Calculated properties

At the RPBE-D3//r2SCAN+rVV10 level, (2,4-dimethylpentadienyl)(ethylcyclopentadienyl)ruthenium adsorbed on Si(100)-(2×1), with one Cl on each dimer atom (0.85 intact molecules per nm²) (remark: not checked against measurements; the gap nearly closes, so it's sensitive to the cell and method) shows an adsorbate binding energy Eb (more negative = stronger binding) of -0.61 eV.
At the rev-vdW-DF2 level, CH2C(C)OH* → CHC(C)OH* + H* on Rh(211) (remark: not checked against measurements) shows a ΔE of reaction with adsorbates at infinite separation of -0.42 eV.
At the a collision-limit estimate on CCSD(T)//PBE0-D3(BJ) level, the gas-phase reaction SeH(NEt2) → SeH + NEt2 (remark: not checked against measurements) shows an upper limit of log10 k∞ (k∞ in s⁻¹) at 200 °C of -4.1, an upper limit of log10 k∞ (k∞ in s⁻¹) at 300 °C of -0.2 and an upper limit of log10 k∞ (k∞ in s⁻¹) at 400 °C of 2.5.
According to HSE06 (partly with r2SCAN force constants) + T-matrix and Boltzmann transport, O at an interstitial site in alpha-gallium nitride (q = -2, without phonon-carrier scattering, orientational average) (remark: the same calculation in r2SCAN missed its lab check on dopants that give free carriers; the defect's scattering is probably a little low) has a lattice thermal conductivity at 300 K for a defect concentration of 1 × 10¹⁷ cm⁻³ of 238 W/(m K), a κph (T = 300 K, n_def = 1 × 10¹⁸ cm⁻³) of 233 W/(m K), a phonon thermal conductivity at 300 K and a defect density of 1 × 10¹⁹ cm⁻³ of 198 W/(m K), a lattice heat conductivity for 1 × 10²⁰ defects per cubic centimetre at 300 K of 102 W/(m K) and a κ_lat(300 K) at a defect concentration of 1×10²¹ cm⁻³ of 34.2 W/(m K).
According to PBEsol + Boltzmann transport with a constant mean free path, tetragonal Au2Sc in No. 139 (r²SCAN geometry) (remark: the same calculation in r2SCAN missed its lab check; the mean Hall coefficient's sign depends on the scattering that is assumed) has an ordinary Hall coefficient R0 at 295 K in a weak field parallel to a (negative for electron-like carriers) of -1.27 ×10⁻¹⁰ m³/C, a low-field ordinary RH (295 K, H ∥ c) of 3.17 ×10⁻¹⁰ m³/C and a direction-averaged ordinary low-field Hall coefficient RH at 295 K (negative for electrons) of 0.208 ×10⁻¹⁰ m³/C.
At the HSE06 hybrid DFT level, N at an interstitial site in rhombohedral indium gallium zinc oxide in No. 160 (remark: a lower state may be missing; the host's gap may be too narrow; this method missed its lab check) shows a (+3/+2) triple donor level above the valence band of 1.04 eV, a (+3/+2) triple donor level below the conduction band of 1.99 eV, a (+2/+1) double donor level above the valence band of 1.48 eV, a (+2/+1) double donor level below the conduction band of 1.56 eV, a (+1/0) donor level above the valence band of 2.22 eV and a donor ionization energy (+1/0) of 0.82 eV.
According to DD-RSH-CAM, Mg replacing Zr in triclinic HZO in No. 2 (alloy with an ordered atomic arrangement) (remark: a further charge may be stable) has a most positive stable charge state of 2 e and a lowest stable charge state of -2 e.
According to DFT-LDA, wurtzite Al0.67Sc0.33N with Mg on 8.33% of the cation sites and Si on 8.33% of the cation sites (stress-free, one quasi-random Al24Sc16Si4Mg4N48 cell) (remark: not checked against measurements) has a lattice constant a of 3.254 Å and a c-axis lattice parameter of 4.915 Å.